Computed values

Within LAK ΔSCF on r2SCAN geometries, a Ga atom (neighbours O at 1.85, 1.87 and 1.93 Å; H at 1.57 Å; nearest metal Zn at 3.00 Å; 1.57 Å from the defect) at an O vacancy holding one H (charge -1; as H on metal; the missing O was bonded to 2 In, 1 Ga and 1 Zn; nearest metals In at 1.9 Å, Ga at 1.9 Å, Zn at 2.0 Å, In at 2.7 Å and Ga at 3.6 Å) in melt-quenched amorphous InGaZnO4 (quench rate 270 K/ps) (remark: not checked against measurements; a learned potential made the glass; it may ionize in a larger cell; metals trap two of the electrons, and in HSE06 such forms are almost never as stable as charge +1; without the cell's charged background, about 0.2 eV higher per unit of positive charge) is found to have a Ga 2p binding energy relative to the average for gallium in the defect-free film of 0.06 eV.
Within LAK ΔSCF on r2SCAN geometries, a Ga atom (neighbours O at 1.83, 1.83 and 1.85 Å; H at 1.69 Å; nearest metal Zn at 2.91 Å; 1.69 Å from the defect) at an O vacancy holding two H (charge +2; as one H on metal and a hydroxyl; the missing O was bonded to 1 Ga and 2 Zn; nearest metals Ga at 1.8 Å, Zn at 1.9 Å, Zn at 2.9 Å, Ga at 3.3 Å and Zn at 3.4 Å) in amorphous In-Ga-Zn-O (In:Ga:Zn = 1:1:4) (remark: not checked against measurements; a learned potential made the glass; without the cell's charged background, about 0.2 eV higher per unit of positive charge) is found to have a Ga 2p binding energy relative to the average for gallium in the defect-free film of 0.52 eV.
A Ga atom (neighbours O at 1.83, 1.85 and 1.91 Å; H at 1.56 Å; nearest metal Zn at 2.85 Å; 1.56 Å from the defect) at interstitial H (charge -1; as H on metal; nearest metals Ga at 1.6 Å, Zn at 2.4 Å, Ga at 3.0 Å, Ga at 3.2 Å and Zn at 3.3 Å) in Ga-Zn-O in the amorphous phase (Ga:Zn at. ratio 1:1) was studied in HSE06 ΔSCF on r2SCAN geometries (remark: not checked against measurements; a learned potential made the glass; usually not the lowest form at this charge; without the cell's charged background, about 0.2 eV higher per unit of positive charge), where its Ga 2p binding energy relative to the average for gallium in the defect-free film equals -0.42 eV.
Within LAK ΔSCF on r2SCAN geometries, a Ga atom (neighbours O at 1.82, 1.82 and 1.83 Å; H at 1.69 Å; nearest metal Zn at 2.97 Å; 1.69 Å from the defect) at an O vacancy holding one H (charge +1; as H on metal; the missing O was bonded to 2 In, 1 Ga and 1 Zn; nearest metals Ga at 1.7 Å, In at 2.1 Å, In at 2.6 Å, Zn at 2.6 Å and Ga at 3.7 Å) in amorphous In-Ga-Zn oxide (In:Ga:Zn = 1:3:2) (remark: not checked against measurements; a learned potential made the glass; without the cell's charged background, about 0.2 eV higher per unit of positive charge) is found to have a Ga 2p binding energy relative to the average for gallium in the defect-free film of -0.04 eV.
Within r2SCAN ΔSCF, P on O's site in β-Ga2O3 [C2/m] (charge +1, on the O site with 3 Ga at 1.84 to 1.94 Å, atom: Ga with 5 O at 1.87 to 2.38 Å and 1 P at 2.24 Å, 2.2 Å from the defect) (remark: such values missed their lab check, which had only other elements) is found to have a Ga 2p XPS chemical shift vs. the equivalent site in the defect-free crystal of 0.26 eV, a ΔEB(Ga 2p) relative to the perfect-crystal Ga site average of 0.21 eV, a Ga 2p initial-state CLS vs. the equivalent site in defect-free bulk of 0.62 eV and a core-hole screening component of the gallium 2p XPS chemical shift vs. the same crystallographic site in the defect-free crystal of -0.36 eV.
Within PBEsol ΔSCF on HSE06 geometries, a Ga atom (bonded to 5 O at 1.82 to 2.17 Å; 5.7 Å into the amorphous InGaZnO4 from the interface) in a stack of model 2 of an amorphous SiO2 film on amorphous InGaZnO4 (remark: atoms' shifts narrowly missed their lab check; one small model of the interface) is found to have a Ga 2p binding energy shift relative to the average inside the amorphous InGaZnO4 of -0.16 eV, an initial-state ΔBE(Ga 2p) vs. mean line in the a-InGaZnO4 interior of -0.20 eV and a final-state term of ΔEB(Ga 2p) relative to the mean line inside the a-InGaZnO4 of 0.04 eV.
A Ga atom (neighbours O at 1.83, 1.87 and 1.90 Å; H at 1.55 Å; nearest metal Ga at 3.16 Å; 1.55 Å from the defect) at an O vacancy holding two H (charge 0; as two H on metals; the missing O was bonded to 1 In, 2 Ga and 1 Zn; nearest metals Ga at 1.8 Å, Ga at 2.1 Å, In at 2.1 Å, Zn at 2.6 Å and Zn at 3.6 Å) in amorphous In-Ga-Zn-O (In:Ga:Zn = 1:2:1) was studied in r2SCAN ΔSCF (remark: not checked against measurements; a learned potential made the glass), where its Ga 2p binding energy relative to the average for gallium in the defect-free film equals -0.39 eV.
Within LAK ΔSCF on r2SCAN geometries, a Ga atom (neighbours O at 1.84, 2.00, 2.03 and 2.10 Å; H at 1.61 Å; nearest metal In at 3.08 Å; 1.61 Å from the defect) at an O vacancy holding one H (charge +1; as H on metal; the missing O was bonded to 1 In and 2 Ga; nearest metals Ga at 1.8 Å, In at 2.2 Å, Ga at 2.9 Å, Ga at 3.4 Å and Ga at 3.6 Å) in amorphous In-Ga-Zn-O (In:Ga:Zn = 2:3:1) (remark: not checked against measurements; a learned potential made the glass; includes a lasting rearrangement of the glass; without the cell's charged background, about 0.2 eV higher per unit of positive charge) is found to have a Ga 2p binding energy relative to the average for gallium in the defect-free film of 0.27 eV.
Within r2SCAN ΔSCF, a Ga atom (neighbours O at 1.89, 1.95, 1.96 and 2.00 Å; H at 1.69 Å; nearest metal In at 2.96 Å; 1.69 Å from the defect) at an O vacancy holding two H (charge 0; as two H on metals; the missing O was bonded to 2 In, 1 Ga and 1 Zn; nearest metals Zn at 1.9 Å, In at 2.2 Å, Ga at 2.3 Å, In at 2.6 Å and Zn at 3.1 Å) in amorphous In-Ga-Zn-O (In:Ga:Zn = 2:1:2) (remark: not checked against measurements; a learned potential made the glass; includes a lasting rearrangement of the glass) is found to have a Ga 2p binding energy relative to the average for gallium in the defect-free film of 0.16 eV.
Within LAK ΔSCF on r2SCAN geometries, a Ga atom (neighbours O at 1.85, 1.89, 1.89 and 2.02 Å; H at 1.76 Å; nearest metal In at 2.91 Å; 1.76 Å from the defect) at interstitial H (charge -1; as H on metal; nearest metals Ga at 1.8 Å, In at 2.0 Å, In at 2.7 Å, In at 3.1 Å and In at 3.4 Å) in In-Ga-O in the amorphous phase (In:Ga at. ratio 1:1) (remark: not checked against measurements; a learned potential made the glass; usually not the lowest form at this charge; includes a lasting rearrangement of the glass; without the cell's charged background, about 0.2 eV higher per unit of positive charge) is found to have a Ga 2p binding energy relative to the average for gallium in the defect-free film of -0.41 eV.
Within r2SCAN ΔSCF, a Ga atom (neighbours O at 1.88, 1.90, 1.98 and 2.01 Å; H at 1.67 Å; nearest metal Ga at 2.95 Å; 1.67 Å from the defect) at an O vacancy holding one H (charge -1; as H on metal; the missing O was bonded to 1 In and 3 Ga; nearest metals Ga at 1.5 Å, Ga at 2.1 Å, Ga at 2.1 Å, In at 2.3 Å and In at 3.5 Å) in In-Ga-O in the amorphous phase (In:Ga at. ratio 1:5) (remark: not checked against measurements; a learned potential made the glass; metals trap two of the electrons, and in HSE06 such forms are almost never as stable as charge +1; without the cell's charged background, about 0.2 eV higher per unit of positive charge) is found to have a Ga 2p binding energy relative to the average for gallium in the defect-free film of -0.38 eV.
A Ga atom (bonded to 4 O at 1.79 to 2.09 Å and 1 Cl at 2.52 Å; bonded to the added Cl; 0.5 Å into the amorphous InGa3Zn2O8 from the interface) at an O vacancy with added Cl (charge +1; 0.8 Å into the amorphous InGa3Zn2O8 from the interface) in a stack of amorphous Al2O3 film on amorphous InGa3Zn2O8 was studied in PBEsol ΔSCF on HSE06 geometries (remark: atoms' shifts narrowly missed their lab check; one small model of the interface), where its Ga 2p core-level shift relative to the same atom in the defect-free structure equals 0.73 eV, its Ga 2p ΔBE, initial-state part (with defect minus without, same atom) equals 0.80 eV and its final-state relaxation contribution to the Ga 2p BE shift vs. the same atom with no defect equals -0.07 eV.
Within LAK ΔSCF on r2SCAN geometries, a Ga atom (neighbours O at 1.78, 1.84 and 1.85 Å; H at 1.61 Å; nearest metal Ga at 2.80 Å; 1.61 Å from the defect) at an O vacancy holding two H (charge 0; as two H on metals; the missing O was bonded to 3 Ga; nearest metals Ga at 1.6 Å, Ga at 2.0 Å, Ga at 2.1 Å, Ga at 3.5 Å and Ga at 3.5 Å) in Ga-Zn-O in the amorphous phase (Ga:Zn at. ratio 5:1) (remark: not checked against measurements; a learned potential made the glass) is found to have a Ga 2p binding energy relative to the average for gallium in the defect-free film of 0.11 eV.
Within HSE06 ΔSCF on r2SCAN geometries, the V_O–Ga_Zr center in monoclinic zirconium(IV) oxide (charge -1, on the O site with 3 Zr at 2.05 to 2.16 Å, atom: Ga with 3 O at 1.95 to 2.38 Å, part of the defect) (remark: such values missed their lab check, which had only other elements) is found to have a Ga 2p core-level binding energy shift relative to substitutional Ga on the Zr site in charge state -1 of -0.31 eV.
Within LAK ΔSCF on r2SCAN geometries, a Ga atom (with a share of the trapped electrons; neighbours O at 1.90, 1.94 and 1.98 Å; nearest metal In at 2.64 Å; 3.4 Å from the defect) at interstitial H (charge -1; as a hydroxyl; nearest metals Zn at 2.3 Å, Ga at 2.4 Å, Ga at 2.4 Å, In at 2.8 Å and In at 2.9 Å) in amorphous In-Ga-Zn-O (In:Ga:Zn = 2:2:1) (remark: not checked against measurements; a learned potential made the glass; it may ionize in a larger cell; metals trap two of the electrons, and in HSE06 such forms are almost never as stable as charge +1; without the cell's charged background, about 0.2 eV higher per unit of positive charge) is found to have a Ga 2p binding energy relative to the average for gallium in the defect-free film of -0.55 eV.
A Ga atom (bonded to 3 N at 1.89 to 2.00 Å and 1 O at 2.01 Å; 2.2 Å from the defect's centre; 0.4 Å into the GaN from the interface at the N face (000-1) of GaN) at interstitial H (charge +1; 2.5 Å into the GaN from the interface at the N face (000-1) of GaN) in a stack of SiO2 on polar GaN surfaces was studied in r2SCAN ΔSCF on HSE06 geometries (remark: atoms' shifts narrowly missed their lab check; one small model of the interface), where its Ga 2p XPS chemical shift relative to the average binding energy inside defect-free GaN equals 1.44 eV.
Within HSE06 ΔSCF on r2SCAN geometries, a Ga atom (with a share of the trapped electrons; neighbours O at 1.89, 1.92 and 1.92 Å; nearest metal Zn at 2.53 Å; 1.62 Å from the defect) at an O vacancy (charge 0; the missing O was bonded to 1 In, 1 Ga and 1 Zn; nearest metals Ga at 1.6 Å, Zn at 1.7 Å, In at 2.3 Å, In at 3.0 Å and Zn at 3.1 Å) in amorphous In-Ga-Zn-O (In:Ga:Zn = 4:2:3) (remark: not checked against measurements; a learned potential made the glass) is found to have a Ga 2p binding energy relative to the average for gallium in the defect-free film of -0.56 eV.